crystal	space group	case	method	remark	result
K₂TaBr₆ (potassium tantalum bromide)	Fm3̄m	(001) in-plane biaxial strain of -1.5%	r²SCAN	-	density 4.330 g/cm³; mean distance to the nearest neighbour 2.800 Å; shortest distance from Ta to its first shell of neighbours 2.552 Å; longest distance from Ta to its first shell of neighbours 2.569 Å; strain normal to the (001) plane 1.632 %
NbMoWPt₂Si₆	P1	P1 atomic arrangement with 100% mixed pairs	r²SCAN	-	density 9.723 g/cm³; mean distance to the nearest neighbour 2.502 Å; lattice constant a 4.722 Å; lattice constant b 6.646 Å; lattice constant c 11.09 Å
Rh₅Pd₄ intermetallic	I4/mmm	-	r²SCAN	-	density 12.12 g/cm³; mean distance to the nearest neighbour 2.686 Å; lattice constant a 8.201 Å; lattice constant c 3.829 Å; mean distance from the Pd site to its 12 nearest neighbours 2.732 Å
BaLi2Ga	R-3m	-	r²SCAN	-	density 3.393 g/cm³; mean distance to the nearest neighbour 2.872 Å; lattice constant a 4.679 Å; lattice constant c 17.11 Å; mean distance from the Li site to its 6 nearest neighbours 2.785 Å
full-Heusler FeCo₂Ge	-	(110) in-plane biaxial strain of -3%	r²SCAN	-	density 9.181 g/cm³; mean distance to the nearest neighbour 2.395 Å; shortest distance from Fe to its first shell of neighbours 2.396 Å; longest distance from Fe to its first shell of neighbours 2.480 Å; strain normal to the (110) plane 2.153 %
SnMnO₄ (tin manganese oxide)	P2₁/c	-	r²SCAN	-	density 6.183 g/cm³; mean distance to the nearest neighbour 1.916 Å; lattice constant a 5.450 Å; lattice constant b 4.613 Å; lattice constant c 5.469 Å; β of the conventional cell 111.8 °
BaAg₂SnSSe₃	Cm	-	r²SCAN	-	density 5.583 g/cm³; mean distance to the nearest neighbour 2.620 Å; lattice constant a 8.488 Å; lattice constant b 10.23 Å; lattice constant c 6.609 Å; β of the conventional cell 129.8 °
CuIn₆Sb₂ (copper indium antimonide)	P6̄	-	r²SCAN	-	density 7.084 g/cm³; mean distance to the nearest neighbour 2.877 Å
AlGaSSe₂	P4₃	-	HSE	-	density 3.439 g/cm³; mean distance to the nearest neighbour 2.295 Å; lattice constant a 6.996 Å; lattice constant c 11.31 Å
TaZr₄W₅ intermetallic	P4/mmm	-	r²SCAN	-	density 13.27 g/cm³; mean distance to the nearest neighbour 2.861 Å; lattice constant a 3.298 Å; lattice constant c 16.86 Å; mean distance from the Zr site to its 8 nearest neighbours 2.898 Å
CrMn₂Ir intermetallic	Fm3̄m	-	r²SCAN	doubtful: the run may have ended in a false, metastable or unconverged electronic or spin state	density 10.09 g/cm³; mean distance to the nearest neighbour 2.665 Å; lattice constant a 6.155 Å; mean distance from the Ir site to its 8 nearest neighbours 2.665 Å
ordered NiS₀.₅Se₀.₅	I4̄m2	-	r²SCAN	-	density 5.563 g/cm³; mean distance to the nearest neighbour 2.225 Å; lattice constant a 6.775 Å; lattice constant c 11.88 Å
Fe₃Ru₄Si (iron ruthenium silicide)	I4/mmm	-	r²SCAN	-	density 9.730 g/cm³; mean distance to the nearest neighbour 2.537 Å; lattice constant a 4.166 Å; lattice constant c 11.80 Å; mean distance from the Ru site to its 12 nearest neighbours 2.677 Å
CdSn3O4	P4mm	-	r2SCAN+rVV10	-	density 6.595 g/cm³; mean distance to the nearest neighbour 2.194 Å; lattice constant a 3.818 Å; lattice constant c 18.40 Å; mean distance from the Cd site to its 4 nearest neighbours 2.225 Å
Co₄Si (cobalt silicide)	I4/m	(001)-layered antiferromagnetic order	r²SCAN	-	density 8.674 g/cm³; mean distance to the nearest neighbour 2.394 Å
Pd₂InSn intermetallic	P4/mmm	-	r²SCAN	-	density 9.952 g/cm³; mean distance to the nearest neighbour 2.840 Å; lattice constant a 4.146 Å; lattice constant c 8.667 Å; mean distance from the In site to its 12 nearest neighbours 3.078 Å
Hf2CdC	Cmcm	-	r²SCAN	-	density 11.76 g/cm³; mean distance to the nearest neighbour 2.378 Å; lattice constant a 3.263 Å; lattice constant b 18.14 Å; lattice constant c 4.596 Å; mean distance from the Cd site to its 2 nearest neighbours 2.797 Å
YAl₂N₃ (yttrium aluminum nitride)	Amm2	-	HSE	-	density 4.145 g/cm³; mean distance to the nearest neighbour 1.993 Å; lattice constant a 4.523 Å; lattice constant b 3.469 Å; lattice constant c 18.88 Å; mean distance from the Y site to its 5 nearest neighbours 2.196 Å
CAtN	R3m	-	HSE06+D3	-	density 4.450 g/cm³; mean distance to the nearest neighbour 1.488 Å; lattice constant a 7.222 Å; lattice constant c 5.849 Å; mean distance from the At site to its first shell of neighbours 2.150 Å
CsTaF3	P63/mmc	-	r²SCAN	-	density 6.601 g/cm³; mean distance to the nearest neighbour 2.421 Å; lattice constant a 6.705 Å; lattice constant c 4.792 Å; mean distance from the F site to its 2 nearest neighbours 2.252 Å
FeCo5	Cmmm	-	GGA-PBEsol	-	density 9.219 g/cm³; mean distance to the nearest neighbour 2.429 Å; lattice constant a 3.467 Å; lattice constant b 10.51 Å; lattice constant c 3.466 Å; mean distance from the Co site to its 12 nearest neighbours 2.457 Å
VFeNi4	Cmmm	-	GGA-PBEsol	doubtful	density 8.863 g/cm³; mean distance to the nearest neighbour 2.461 Å; lattice constant a 3.469 Å; lattice constant b 10.57 Å; lattice constant c 3.491 Å; mean distance from the Ni site to its 12 nearest neighbours 2.472 Å
Pb₃Zn₄Se₇ (lead zinc selenide)	Cm	-	HSE	-	density 5.875 g/cm³; mean distance to the nearest neighbour 2.548 Å; lattice constant a 13.86 Å; lattice constant b 4.152 Å; lattice constant c 14.10 Å; β of the conventional cell 90.69 °
Al₅N₃PAs	C222	-	HSE	-	density 3.357 g/cm³; mean distance to the nearest neighbour 2.061 Å; lattice constant a 4.908 Å; lattice constant b 23.23 Å; lattice constant c 4.907 Å